Simulation summary

antiperovskite Ca3BiN by r2SCAN => Ca-projected mean phonon frequency 180 cm^-1, Bi-projected mean phonon frequency 73 cm^-1, N-projected mean phonon frequency 362 cm^-1